Relaxed structures from a DFT study of the reaction Si-Si + HCl → Si-Cl + H-Si of one molecule with one Si-Si bond in hydrogenated amorphous silicon, with 10% H (modelled as H12Si108)

They can include metastable forms, forms that only their symmetry keeps from distorting, and reference structures, such as a clean host or a free molecule. Many lattices were held, and may come from another functional. Learned potentials proposed many of the starting structures, and made any amorphous part.

A cell of the film after the reaction (1 Cl, 13 H and 108 Si atoms), relaxed in r2SCAN+rVV10:
122
Lattice="12.8895 0.1706 -0.2173 0.1676 13.565 -0.2378 -0.2162 -0.2357 13.3633" pbc="T T T"
Si 12.306 1.961 -0.191
H 11.959 3.409 -0.222
Si 4.014 8.95 0.124
Si 4.846 13.247 0.144
Si 11.475 10.636 0.195
Si 6.236 6.177 0.382
Si 8.491 5.287 0.574
H 11.077 7.129 0.644
Si 9.594 7.338 0.674
Si 0.869 10.982 0.656
H 11.207 13.264 1.005
H 1.944 4.201 1.146
Si 3.203 3.408 1.198
Si 7.226 9.919 1.201
Si 8.528 13.333 1.227
Si 6.55 12.12 1.334
Si 5.698 8.185 1.526
H 1.683 0.039 1.555
Si 7.115 1.826 1.741
Si 11.884 0.929 1.819
Si 4.84 4.965 1.805
Si 2.714 9.956 1.821
Si 3.33 13.472 1.917
Si 0.752 12.718 2.172
Si 9.076 9.013 2.304
Si 8.188 3.783 2.351
Si 10.856 10.527 2.529
Cl 0.428 2.471 2.845
H 10.998 6.689 3.003
Si 3.345 1.953 3.054
Si 9.588 12.529 3.18
Si 3.573 6.17 3.309
Si 3.791 11.623 3.252
H 12.737 5.071 3.382
Si 2.493 8.183 3.41
Si 6.438 4.748 3.544
Si 5.947 12.565 3.526
Si 5.582 1.429 3.593
Si 10.618 0.964 3.729
Si 4.912 8.182 3.776
Si 9.373 2.867 4.129
Si 10.533 6.776 4.42
Si 8.622 8.146 4.427
Si 12.406 10.401 4.394
Si 0.665 12.327 4.522
Si 6.649 6.878 4.645
Si 7.902 11.983 4.74
Si 0.428 4.751 4.957
Si 2.745 4.761 5.066
Si 5.92 3.192 5.215
Si 2.727 2.355 5.279
Si 1.081 8.438 5.277
Si 2.835 12.053 5.318
Si 12.122 0.757 5.44
Si 10.113 4.693 5.355
Si 12.495 6.897 5.674
Si 7.913 2.191 5.835
Si 8.607 10.039 5.877
Si 0.483 2.619 5.988
H 11.249 4.223 6.209
Si 10.926 10.716 6.204
Si 7.565 0.049 6.649
Si 3.372 0.52 6.705
Si 6.769 6.309 6.9
Si 3.332 10.43 6.938
Si 11.371 12.97 6.877
Si 2.769 8.125 7.055
Si 5.319 4.497 7.176
Si 8.842 5.271 7.178
Si 3.282 5.669 7.153
Si 5.453 -0.033 7.699
Si 8.37 3.14 7.879
Si 12.08 7.354 7.936
Si 12.111 9.685 7.936
Si 7.374 10.082 7.937
Si 5.276 11.269 8.069
Si 9.419 13.352 8.054
Si 1.29 10.717 8.208
Si 0.797 2.925 8.311
Si 6.665 7.931 8.614
Si 0.342 12.799 8.559
Si 1.904 0.873 8.656
Si 10.157 6.263 8.793
Si 6.313 3.337 8.968
Si 2.127 4.736 9.07
Si 9.773 1.897 9.206
Si 8.944 11.337 9.296
Si 2.576 8.004 9.46
Si 11.872 2.979 9.623
Si 5.505 1.207 9.692
Si 0.8 6.54 9.739
Si 11.098 10.46 9.903
Si 8.262 6.924 9.967
Si 4.857 7.629 10.107
Si 2.205 10.134 10.237
Si 4.348 11.029 10.236
Si 12.306 12.464 10.433
Si 7.205 4.86 10.516
Si 3.279 1.011 10.613
Si 10.896 4.939 10.618
H 12.563 2.205 10.705
Si 3.348 4.58 11.216
Si 6.964 0.491 11.423
Si 8.955 1.764 11.356
Si 12.294 6.741 11.431
Si 8.112 11.858 11.406
Si 5.325 5.787 11.475
Si 5.11 9.378 11.618
Si 3.396 12.609 11.583
Si 11.042 8.862 11.688
Si 10.761 0.364 11.894
Si 8.965 4.077 11.865
Si 8.848 8.083 11.927
Si 1.3 11.545 11.904
H 2.376 5.325 12.084
Si 7.299 9.806 12.262
Si 3.656 2.553 12.367
H 0.124 6.268 12.921
H 2.866 7.633 13.027
Si 9.884 12.355 12.969
H 0.67 1.412 13.137
Si 5.628 1.417 13.14

A cell of the film after the reaction (1 Cl, 13 H and 108 Si atoms), relaxed in r2SCAN+rVV10:
122
Lattice="13.0923 -0.1068 0.4186 -0.1023 13.1515 -0.1951 0.4196 -0.1973 13.6696" pbc="T T T"
H 3.428 3.351 0.306
H 6.905 0.52 0.434
Si 9.172 2.676 0.433
Si 1.998 6.054 0.448
Si 8.677 10.258 0.448
Si 4.507 8.511 0.64
Si 4.893 10.822 0.618
Si 12.239 4.764 0.655
Si 9.48 12.341 1.095
Si 11.343 2.725 1.393
Si 3.527 4.376 1.388
Si 5.835 5.056 1.35
Si 12.964 10.302 1.709
Si 3.05 11.75 1.697
Si 11.755 12.4 1.67
Si 0.054 6.421 1.79
Si 6.76 10.663 1.827
Si 7.829 3.88 1.906
Si 7.748 7.508 1.927
Si 9.271 5.796 2.046
Si 11.751 8.368 2.155
Si 9.471 9.031 2.19
Si 4.28 7.956 2.918
Si 8.016 12.24 2.873
Si 3.286 0.621 3.149
Si 1.399 10.74 3.074
Si 6.066 6.519 3.169
Si 2.792 3.01 3.3
Si 11.652 2.549 3.725
Si 5.815 9.525 3.705
Si 1.178 12.93 3.946
Si 12.101 0.211 4.037
Si 0.738 5.995 4.035
Si 9.162 10.581 4.011
Si 7.76 2.956 4.09
Si 0.588 3.611 4.206
Cl 11.723 9.028 4.176
Si 10.017 6.008 4.354
Si 7.326 0.691 4.517
Si 2.728 7.344 4.575
Si 5.013 0.145 4.819
Si 9.881 3.718 4.87
Si 1.569 9.323 5.008
Si 7.683 9.18 5.15
Si 10.598 12.013 5.237
Si 4.901 11.033 5.274
Si 3.8 3.319 5.412
Si 6.162 3.835 5.545
Si 6.338 6.124 5.455
Si 11.927 6.685 5.629
Si 8.488 7.107 5.864
Si 1.946 12.778 6.136
Si 8.772 0.048 6.282
Si 4.29 6.855 6.417
Si 2.867 10.654 6.37
Si 3.847 1.208 6.526
Si 12.75 8.656 6.721
H 11.641 5.734 6.755
Si 6.406 10.17 6.828
Si 12.908 3.343 6.95
Si 11.61 10.817 7.044
Si 10.535 3.525 7.105
Si 3.131 4.879 7.064
Si 8.949 1.908 7.69
Si 6.928 3.217 7.675
Si 7.896 11.68 7.685
Si 0.897 5.187 7.832
Si 13.184 12.427 7.877
Si 5.436 8.342 7.995
Si 9.224 7.889 8.114
Si 9.64 10.252 8.253
Si 13.053 1.552 8.435
Si 5.149 1.887 8.378
Si 13.079 7.215 8.563
Si 2.464 10.148 8.689
H 4.51 6.21 8.821
H 7.483 12.52 8.839
Si 3.615 3.528 8.929
Si 10.289 4.687 9.163
Si 7.234 7.229 9.219
H 5.319 12.028 9.311
H 5.475 0.915 9.451
Si 1.648 2.413 9.468
Si 6.794 4.907 9.468
Si 10.914 6.895 9.505
Si 1.05 11.851 9.453
Si 1.412 8.248 9.693
Si 4.315 9.284 9.777
Si 9.179 1.575 9.97
Si 4.497 5.391 10.091
Si 11.517 1.551 10.191
Si 0.76 4.454 10.193
H 7.114 10.803 10.416
Si 5.644 11.054 10.387
H 3.686 0.282 10.475
Si 8.567 3.854 10.549
Si 9.985 10.78 10.493
Si 2.228 0.538 10.663
Si 11.625 3.737 10.842
Si 3.373 7.416 10.861
Si 12.267 11.061 11.079
Si 9.376 -0.211 11.49
Si 7.305 7.868 11.569
H 6.246 8.916 11.738
Si 13.054 8.985 11.816
Si 11.099 7.578 11.919
Si 11.703 0.048 12.027
Si 9.294 9.076 12.005
Si 9.911 4.071 12.438
Si 4.881 11.872 12.397
Si 1.422 4.511 12.468
H 2.037 3.155 12.573
H 5.35 0.146 12.847
Si 1.91 0.595 12.945
Si 3.038 7.844 13.119
Si 1.497 9.623 13.079
Si 2.663 11.642 13.127
Si 8.738 0.385 13.613
Si 10.832 5.837 13.603
H 2.919 1.427 13.662
Si 6.754 6.885 13.734
Si 12.791 0.717 13.985

A cell of the film with the gas or its products, at a minimum along the reaction's path (1 Cl, 13 H and 108 Si atoms), relaxed in r2SCAN+rVV10:
122
Lattice="13.5731 0.2809 -0.1255 0.2768 13.2642 -0.0296 -0.1275 -0.0315 12.9481" pbc="T T T"
Si 12.756 11.545 -0.006
H 11.317 1.04 0.147
Si 0.353 1.596 0.061
H 12.356 10.121 0.132
Si 2.936 10.156 0.069
Si 1.537 3.537 0.323
Si 7.278 3.413 0.439
Si 10.779 2.356 0.592
H 12.47 7.944 0.553
H 11.885 3.347 0.677
Si 8.751 8.726 1.041
Si 6.831 7.323 1.117
Si 0.284 7.363 1.139
Si 3.381 2.354 1.246
Si 9.026 12.744 1.183
Si 7.144 1.197 1.346
Si 7.628 10.803 1.337
Si 0.869 5.2 1.833
H 11.91 5.972 1.824
Si 7.428 5.167 1.938
Si 3.123 5.827 1.853
Si 2.917 11.371 2.119
Si 12.787 12.365 2.192
Si 0.178 0.83 2.355
H 11.394 9.615 2.429
Si 2.58 0.501 2.478
Si 10.414 2.018 2.83
Si 10.332 8.621 2.789
Si 3.934 3.953 2.908
Si 10.537 12.942 2.919
Si 11.178 6.443 3.03
Si 1.085 8.544 2.993
Si 5.689 8.122 3.063
Si 3.346 7.677 3.212
Si 0.912 10.83 3.304
Si 9.279 5.256 3.419
Si 6.528 10.291 3.391
Si 6.497 0.829 3.564
Si 12.575 2.516 3.717
Si 5.968 4.631 3.693
Si 4.428 11.103 3.875
Si 0.284 4.219 3.972
Si 4.3 0.15 4.15
Si 9.094 3.126 4.381
Si 8.713 12.909 4.548
Si 6.815 2.808 4.768
Si 2.528 4.113 4.827
Si 6.345 6.663 4.798
Si 12.579 6.16 4.903
Si 0.594 7.527 5.006
Si 9.562 8.944 4.998
Si 8.634 6.722 5.108
H 11.086 12.029 5.076
Si 2.692 6.553 5.203
Si 7.949 10.705 5.236
Si 1.17 11.123 5.656
Si 9.624 1.349 5.813
Si 11.986 1.589 5.838
Si 3.445 10.413 5.908
Si 4.429 0.715 6.41
Cl 11.14 11.814 6.381
Si 3.05 2.661 6.644
Si 11.367 8.927 6.576
Si 0.126 9.172 6.575
Si 3.552 8.145 6.682
Si 0.38 13.137 6.73
Si 5.584 7.198 6.895
Si 6.196 2.203 7.016
Si 11.638 6.637 7.028
Si 9.4 5.953 7.161
Si 6.853 10.809 7.393
Si 4.614 11.789 7.446
Si 8.399 1.844 7.74
Si 1.39 1.598 7.787
Si 11.563 2.698 7.898
Si 4.537 3.46 8.244
Si 9.536 3.845 8.261
Si 6.583 8.679 8.359
Si 10.226 9.508 8.546
Si 4.813 5.765 8.596
Si 8.695 7.697 8.575
Si 0.897 8.476 8.762
Si 13.462 12.795 8.812
Si 3.176 7.615 8.928
Si 8.641 11.293 8.86
Si -0.027 2.91 9.112
Si 12.794 7.155 9.088
Si 8.952 0.294 9.388
Si 3.32 11.609 9.438
Si 11.292 0.884 9.494
Si 1.691 0.271 9.648
Si 1.111 10.644 9.693
Si 0.283 4.991 10.108
Si 4.962 8.604 10.213
Si 6.366 5.625 10.44
Si 11.34 8.613 10.406
Si 3.955 2.978 10.546
Si 9.767 4.579 10.5
Si 8.516 6.532 10.559
Si 7.605 1.461 10.974
Si 12.517 2.27 10.952
H 12.347 9.501 11.049
Si 8.322 10.468 11.037
Si 6.17 3.442 11.205
Si 11.99 4.549 11.22
H 1.183 8.246 11.24
Si 4.393 10.57 11.303
Si 2.292 4.544 11.357
H 9.465 11.232 11.636
Si 9.306 8.387 11.722
Si 1.802 0.245 11.943
Si 5.45 7.072 12
Si 1.142 11.329 11.968
Si 9.004 2.979 12.078
H 11.62 12.177 12.066
Si 3.921 1.239 12.155
Si 6.448 11.232 12.227
Si 6.062 0.291 12.357
Si 3.328 6.291 12.546
H 11.955 5.127 12.598
Si 1.806 8.029 12.591
H 9.544 12.756 12.791

A cell of the film with the gas or its products, at a minimum along the reaction's path (1 Cl, 13 H and 108 Si atoms), relaxed in r2SCAN+rVV10:
122
Lattice="13.5731 0.2809 -0.1255 0.2768 13.2642 -0.0296 -0.1275 -0.0315 12.9481" pbc="T T T"
H 9.645 12.775 -0.058
Si 0.422 1.633 0.04
H 11.364 0.982 0.143
Si 2.988 10.15 0.081
H 12.478 10.125 0.118
Si 1.591 3.566 0.331
Si 7.307 3.363 0.526
Si 10.819 2.277 0.642
H 12.485 7.937 0.565
H 11.913 3.279 0.747
Si 8.765 8.698 1.067
Si 6.85 7.301 1.162
Si 0.299 7.355 1.152
Si 3.434 2.387 1.265
Si 9.091 12.667 1.324
Si 7.649 10.767 1.402
Si 7.191 1.14 1.494
H 11.9 5.95 1.845
Si 0.87 5.189 1.868
Si 3.122 5.828 1.894
Si 13.049 12.428 1.94
Si 7.442 5.144 1.993
Si 2.987 11.394 2.106
Si 0.278 0.908 2.317
H 11.403 9.559 2.424
Si 2.611 0.529 2.459
Si 10.329 8.591 2.814
Si 10.939 12.84 2.774
Si 10.475 1.918 2.898
Si 3.947 3.968 2.957
Si 1.107 8.564 2.982
Si 11.165 6.41 3.055
Si 5.691 8.129 3.089
Si 3.352 7.682 3.241
Si 0.977 10.856 3.245
Si 6.517 10.29 3.44
Si 9.285 5.198 3.488
H 9.012 12.572 3.541
Si 6.319 0.884 3.671
Si 5.967 4.674 3.746
Si 12.613 2.462 3.778
Si 4.432 11.124 3.899
Si 0.282 4.206 4.025
Si 4.18 0.169 4.213
Si 9.074 3.025 4.381
Cl 11.251 11.707 4.549
Si 6.78 2.847 4.82
Si 6.36 6.695 4.835
Si 8.315 12.925 4.816
Si 2.53 4.127 4.872
Si 12.583 6.179 4.918
Si 0.585 7.56 4.995
Si 9.545 8.952 5.019
Si 2.68 6.576 5.237
Si 8.646 6.709 5.15
Si 7.85 10.633 5.353
Si 1.17 11.142 5.618
Si 9.571 1.26 5.858
Si 11.937 1.511 5.895
Si 3.438 10.417 5.92
Si 13.689 9.496 6.433
Si 4.414 0.726 6.463
Si 11.353 9.016 6.58
Si 3.032 2.668 6.694
Si 3.564 8.156 6.715
Si 0.352 13.095 6.757
Si 5.592 7.199 6.933
Si 11.641 6.717 7.038
Si 6.19 2.217 7.062
Si 9.422 5.975 7.207
Si 6.801 10.761 7.488
Si 4.61 11.788 7.463
Si 1.359 1.581 7.8
Si 8.397 1.871 7.786
Si 11.559 2.683 7.925
Si 4.531 3.458 8.291
Si 9.554 3.86 8.314
Si 6.576 8.645 8.442
Si 4.828 5.758 8.633
Si 8.719 7.725 8.61
Si 10.233 9.574 8.556
Si 0.912 8.473 8.743
Si 13.472 12.766 8.845
Si 8.625 11.323 8.886
Si 13.541 3.193 9.006
Si 3.189 7.612 8.959
Si 12.806 7.174 9.1
Si 8.951 0.313 9.43
Si 3.359 11.605 9.45
Si 11.302 0.872 9.528
Si 1.711 0.258 9.655
Si 1.18 10.628 9.655
Si 0.282 4.998 10.136
Si 4.972 8.58 10.272
Si 11.354 8.646 10.405
Si 6.391 5.619 10.482
Si 3.994 2.983 10.594
Si 9.778 4.575 10.565
Si 8.54 6.543 10.59
Si 7.634 1.458 11.048
Si 12.531 2.27 10.972
H 12.373 9.52 11.045
Si 8.366 10.495 11.077
Si 6.208 3.436 11.272
Si 12.005 4.544 11.268
H 1.216 8.248 11.253
Si 4.447 10.57 11.327
Si 2.322 4.566 11.363
Si 9.332 8.402 11.745
H 9.52 11.253 11.663
Si 1.861 0.255 11.945
Si 1.251 11.318 11.898
H 11.686 12.119 11.932
Si 5.471 7.054 12.052
Si 3.979 1.243 12.199
Si 9.038 2.962 12.158
Si 6.494 11.235 12.282
Si 6.121 0.291 12.459
Si 3.346 6.29 12.588
Si 1.827 8.031 12.61
H 11.976 5.085 12.66
Si 12.745 11.497 12.779

A cell of the film after the reaction (1 Cl, 13 H and 108 Si atoms), relaxed in r2SCAN+rVV10:
122
Lattice="13.5731 0.2809 -0.1255 0.2768 13.2642 -0.0296 -0.1275 -0.0315 12.9481" pbc="T T T"
Si 0.426 1.623 0.036
H 11.365 0.95 0.143
Si 2.998 10.146 0.078
H 12.456 10.127 0.101
H 9.791 12.637 0.157
Si 1.597 3.557 0.323
Si 7.331 3.363 0.505
H 12.498 7.93 0.548
Si 10.823 2.245 0.639
H 11.918 3.247 0.742
Si 6.858 7.289 1.144
Si 0.311 7.353 1.141
Si 8.773 8.693 1.053
Si 3.439 2.377 1.26
Si 7.623 10.739 1.407
Si 7.218 1.139 1.454
Si 9.061 12.62 1.46
H 11.923 5.922 1.83
Si 0.885 5.188 1.853
Si 3.136 5.821 1.884
Si 7.455 5.139 1.976
Si 13.015 12.418 1.957
Si 2.984 11.387 2.107
Si 0.282 0.892 2.317
H 11.424 9.558 2.404
Si 2.626 0.519 2.462
Si 10.357 8.579 2.784
Si 10.499 1.929 2.912
Si 3.957 3.96 2.948
Si 10.927 12.848 2.875
Si 11.188 6.399 3.033
Si 1.111 8.559 2.976
Si 5.689 8.093 3.075
Si 3.353 7.672 3.234
Si 0.969 10.851 3.247
Si 6.502 10.244 3.427
Si 9.299 5.204 3.461
Si 6.381 0.85 3.614
Si 5.986 4.645 3.729
Si 12.642 2.472 3.77
Si 4.438 11.121 3.899
Si 0.305 4.212 4.012
Si 4.23 0.172 4.199
Si 9.09 3.051 4.365
Cl 11.207 11.731 4.639
Si 6.802 2.814 4.802
Si 6.37 6.666 4.828
Si 2.545 4.131 4.866
Si 12.596 6.176 4.907
Si 0.596 7.557 4.991
Si 9.582 8.915 4.987
Si 8.659 6.695 5.135
Si 8.175 12.972 5.066
Si 2.692 6.574 5.234
Si 7.912 10.593 5.27
Si 1.175 11.143 5.616
Si 9.617 1.301 5.834
Si 11.972 1.535 5.888
Si 3.445 10.423 5.918
H 7.33 13.224 6.292
Si 4.425 0.746 6.456
Si 11.368 9.003 6.569
Si 0.127 9.212 6.555
Si 3.031 2.675 6.687
Si 3.578 8.16 6.704
Si 0.366 13.098 6.753
Si 5.6 7.189 6.923
Si 11.659 6.707 7.029
Si 6.189 2.239 7.063
Si 9.44 5.969 7.196
Si 6.835 10.742 7.423
Si 4.639 11.791 7.447
Si 1.371 1.582 7.803
Si 8.415 1.899 7.766
Si 11.575 2.692 7.924
Si 4.526 3.478 8.278
Si 9.574 3.87 8.32
Si 6.592 8.645 8.417
Si 10.243 9.573 8.538
Si 4.82 5.767 8.63
Si 8.732 7.721 8.592
Si 0.924 8.476 8.74
Si 8.63 11.321 8.85
Si 13.484 12.77 8.84
Si 3.202 7.624 8.951
Si -0.017 2.91 9.137
Si 12.821 7.17 9.093
Si 8.957 0.315 9.389
Si 3.378 11.604 9.437
Si 11.309 0.873 9.513
Si 1.729 0.256 9.651
Si 1.19 10.632 9.656
Si 0.296 4.997 10.139
Si 4.992 8.587 10.257
Si 11.366 8.65 10.388
Si 6.402 5.615 10.465
Si 4.006 2.98 10.582
Si 9.795 4.588 10.569
Si 8.548 6.554 10.58
Si 7.649 1.45 11.021
Si 12.534 2.266 10.969
H 12.386 9.525 11.025
Si 8.374 10.522 11.055
H 1.229 8.245 11.245
Si 6.223 3.432 11.258
Si 12.02 4.541 11.273
Si 4.455 10.57 11.32
Si 2.337 4.56 11.36
H 9.503 11.319 11.641
Si 9.337 8.424 11.726
Si 1.872 0.25 11.943
Si 1.254 11.314 11.906
H 11.699 12.136 11.924
Si 5.484 7.049 12.034
Si 9.058 2.949 12.14
Si 3.991 1.24 12.19
Si 6.502 11.232 12.273
Si 6.136 0.286 12.436
Si 3.36 6.287 12.578
Si 1.841 8.027 12.602
H 11.995 5.069 12.671
Si 12.738 11.499 12.784
